SrPtGa2Si [I4mm] (on the lattice of SrPtAl2Si) was studied in PBEsol, where its calculated bandgap energy equals 0.00 eV. Li2SrS2 [P-3m1] was studied in DD-r2SCANH, where its calculated bandgap energy equals 5.07 eV. Within WC, ZrPtPdZn [Imm2] (on the lattice of ZrPtNiZn) is found to have a calculated bandgap energy of 0.00 eV. Within HSE06, SrCa2Te3 [P-3m1] is found to have a calculated bandgap energy of 2.37 eV. Au3Y2Ca [P4/mmm] was studied in HSE06, where its calculated bandgap energy equals 0.00 eV. Within HSE03, MgMoN2 [P63/mmc] (+2.4% biaxial strain in the (11-20) plane, other dimensions held) is found to have a calculated bandgap energy of 1.08 eV. W4Zn3CdSe16 [P2] was studied in HSE06, where its calculated bandgap energy equals 0.00 eV. CdCaNaSb [F-43m] was studied in r2SCAN, where its calculated bandgap energy equals 0.24 eV. CdZnSeTe [R3m] (+0.8% biaxial strain in the (10-10) plane) was studied in GLLB-SC, where its calculated bandgap energy equals 1.27 eV. Ga2Mg2Se3Te2 [P-3m1] was studied in HSE06+D3(BJ), where its calculated bandgap energy equals 1.80 eV. Within LDA, AlIn3As2Sb2 [Cmm2] is found to have a calculated bandgap energy of 0.00 eV. Within PBEsol, Sr2AlO3H [I4mm] (+1.5% biaxial strain in the (110) plane) is found to have a calculated bandgap energy of 3.75 eV. PtNb [P4/mmm] was studied in PBEsol, where its calculated bandgap energy equals 0.00 eV. In the lab, PtNb (phase not stated) shows a band gap of 0 eV (a metal, no gap). CdZn5S3Te3 [P3m1] (on the lattice of MgZn5S3Te3) was studied in sX-LDA, where its calculated bandgap energy equals 0.29 eV. Si7C [Pmm2] (+2.4% uniaxial deformation along [010], cell otherwise fixed) was studied in HSE06, where its calculated bandgap energy equals 0.17 eV. Within HSE06, HgMnS2 [P3m1] is found to have a calculated bandgap energy of 1.02 eV.